DFT results

baddeleyite-type HfO₂, (Sn_Hf + V_O) complex, O site with Hf coordination number 3 and average bond distance 2.08 Å, supercell moment 1 μB for charge +1, 0 μB for charge 0; HISS (remark: one charge is never the lowest (negative U); such values missed their lab check); relaxation energy (charge +1, from the geometry of charge 0): 1.50 eV; Huang Rhys factor (charge +1, from the geometry of charge 0): 57; effective phonon energy (charge +1, along the +1/0 configuration coordinate): 23 meV; relaxation energy (charge 0, from the geometry of charge +1): 1.48 eV; Huang Rhys factor (charge 0, from the geometry of charge +1): 56; effective phonon energy (charge 0, along the +1/0 configuration coordinate): 23 meV
diamond cubic Si (Fd-3m), Au on Si's site next to interstitial F, net spin 0 μB at charge +2 and 1 μB at charge +1; HSE06 (remark: it has rearranged away from the named sites; such values missed their lab check); relaxation energy (charge +2, from the geometry of charge +1): 0.11 eV; Huang Rhys factor (charge +2, from the geometry of charge +1): 8.6; effective phonon energy (charge +2, along the +2/+1 configuration coordinate): 13 meV; relaxation energy (charge +1, from the geometry of charge +2): 0.10 eV; Huang Rhys factor (charge +1, from the geometry of charge +2): 8.5; effective phonon energy (charge +1, along the +2/+1 configuration coordinate): 12 meV
alpha-quartz SiO₂ (P3₂21), Pt_Si center, spin magnetic moments of 1 and 0 μB in charge states -3 and -4, respectively; HSE06 (remark: one charge is never the lowest (negative U); an unsure charge correction; such values missed their lab check); relaxation energy (charge -3, from the geometry of charge -4): 1.41 eV; relaxation energy (charge -4, from the geometry of charge -3): 1.33 eV
β-Si₃N₄, (V_N + V_Si) complex, N site, CN = 3 (Si), d_avg = 1.74 Å, M = 0 μB (q = -1), 1 μB (q = -2), metastable at q = -2; HSE06 (remark: a lower electronic state was found; one charge is never the lowest (negative U); such values missed their lab check); relaxation energy (charge -1, from the geometry of charge -2): 2.48 eV; relaxation energy (charge -2, from the geometry of charge -1): 2.99 eV
wurtzite GaN (P6₃mc), Niᵢ center, spin magnetic moments of 2 and 1 μB in charge states +2 and +1, respectively; DD-r²SCAN (remark: such values missed their lab check); relaxation energy (charge +2, from the geometry of charge +1): 1.19 eV; relaxation energy (charge +1, from the geometry of charge +2): 0.89 eV
4H-SiC, (Cl_C + V_C) complex, hh configuration (hexagonal C site + hexagonal C site), total magnetic moment 1 μB for q = 0 and 0 μB for q = -1; DD-r²SCAN (remark: such values missed their lab check); relaxation energy (charge 0, from the geometry of charge -1): 0.59 eV; Huang Rhys factor (charge 0, from the geometry of charge -1): 9.1; effective phonon energy (charge 0, along the 0/-1 configuration coordinate): 60 meV; relaxation energy (charge -1, from the geometry of charge 0): 0.46 eV; Huang Rhys factor (charge -1, from the geometry of charge 0): 6.8; effective phonon energy (charge -1, along the 0/-1 configuration coordinate): 61 meV